With r²SCAN, we obtain for Mg3Ir [Pnma] a resistivity times mean free path along worst axis of 20.1 ×10⁻¹⁶ Ω m².

Calculations on Cs3Er(PO4)2 [P-3m1] with r²SCAN (remark: 4f levels left out) yield a theoretical least direct gap of 5.83 eV.

With r²SCAN, we obtain for Cs2PuO2(OH)2 [P-1] a formation energy of -2.04 eV per atom.

Calculations on trigonal Sn2SrRa3O6 [No. 164] with r2SCAN shifted to the HSE06 gap yield an onset of direct absorption at 1 per μm of 2.97 eV, a theoretical onset above band gap of 0.34 eV, an onset of direct absorption at 10 per μm of 3.06 eV, a direct absorption at 589 nm of 0.00 per μm and an efficiency of an ideal solar cell 0.5 μm thick by direct absorption of 4.3 %.

Calculations on monoclinic V3UCsO11 [No. 14] with r2SCAN+rVV10 yield an electron effective mass of 2.00 electron masses.

Calculations on Sr3Au2Al3 [Cmcm] with r²SCAN yield a formation energy of -0.54 eV per atom.

With r2SCAN+rVV10, we obtain for trigonal BeSe (beryllium selenide) [No. 164] an energy above hull of 110 meV/atom, a cohesive energy of 4.13 eV/atom and a density of 3.96 g/cm³. Measurements on BeSe (F-43m) find a cohesive energy of 725 kJ/mol (heats of formation). Measurements on BeSe (sphalerite, F-43m) find a density of 4.315 g/cm³.

With r²SCAN, we obtain for trigonal Sn6RhBa2 [No. 164] a resistivity times mean free path along worst axis of 28.1 ×10⁻¹⁶ Ω m².